crystal, space group, case, method, surface energy γ [J/m2]
Ag2HgSI2, Cmc21, (100) surface, r2SCAN+rVV10, 0.23